First-principles data

Pb5Se7 (space group C2/m) / hybrid DFT (HSE06) / density of states within about 0.4 eV of the Fermi level 0.314 states/eV per atom
Ta3NbSn2S12 (space group P1) / hybrid DFT (HSE06) / calculated band gap 1.16 eV
MgZn2O3 (space group I-4m2) / DFT (PBEsol) / volume 11.8 Å³ per atom
Sc5AgS8 (space group F-43m) / SevenNet-l3i5 (machine-learned potential) / volume 22.3 Å³ per atom
BaSrSn4O6 (space group Amm2) / DSH / calculated smallest direct gap 1.583 eV
Hf2NbGe2 (space group P4/mbm) / DFT (PBEsol) / energy of formation -0.75 eV per atom
BaAg2CuF8 (space group I-4), 15 GPa / MS-PBEl / density of states within about 0.4 eV of the Fermi level 0.230 states/eV per atom / spin polarisation near the Fermi level 22.03 % / largest spin moment on one atom 0.703 μB
TiHfCN (space group P4/mmm) / WC / density of states within about 0.2 eV of the Fermi level 0.291 states/eV per atom / mean Fermi velocity 6.755 10⁵ m/s
Cr5NiTe8 (space group P2/m) / OFR2 / density of states within about 0.4 eV of the Fermi level 0.449 states/eV per atom / spin polarisation near the Fermi level 15.62 % / largest spin moment on one atom 3.563 μB
Ge2Ga2S5 (space group P-3m1), under biaxial strain of -1.2% in the (0001) plane / N12-SX / density of states within about 0.2 eV of the Fermi level 0.076 states/eV per atom
Sc2S2Se (space group Immm), strained +3% in shear between [001] and [100] / DFT (PBEsol) / hole mass (harmonic mean over directions) 0.312 m_e / energy relative to the unstrained cell 2.840 meV/atom / shear stress 1.377 GPa
Ta2N (space group P-31m), uniaxial strain ε = +1.2% along [1-100] / DFT (PBEsol) / density of states within about 0.2 eV of the Fermi level 0.353 states/eV per atom / energy relative to the unstrained cell 2.050 meV/atom / uniaxial stress, positive in tension 4.343 GPa
MgCr2TaO6 (space group R3) / DFT (r2SCAN) (remark: doubtful: the run may have ended in a false, metastable or unconverged electronic or spin state) / density 6.531 g/cm³ / mean distance to the nearest neighbour 1.988 Å / lattice constant a 5.119 Å / lattice constant c 13.62 Å / mean distance from the Cr site to its 6 nearest neighbours 2.023 Å
S (space group C2/c), +3% shear strain between [010] and [001] / HSE06+D3 / calculated band gap 2.93 eV [measured: unstrained S (Fddd): band gap 2.65 eV (298 K)]
MgSc2O4 (space group Cmce), on the lattice of MgLu2O4 / mBJ / mean electron mass 1.76 electron masses
SiC2N4 (space group Pn-3m), +3.6% biaxial strain in the (111) plane, other dimensions held / G0W0+BSE / binding energy of the lowest direct exciton 2.069 eV